DFT results

Ce2H4S (space group R-3m) was studied in r²SCAN shifted to the HSE06 gap, where its refractive index for 589 nm light polarised normal to the c axis equals 2.51 and its c-axis refractive index at 589 nm equals 2.47. Within r²SCAN, ScAgS2 (space group R-3m) is found to have a m_n* parallel to the (001) plane of 1.1 m_e and an effective mass of electrons along the crystallographic c axis of 5.7 m_e.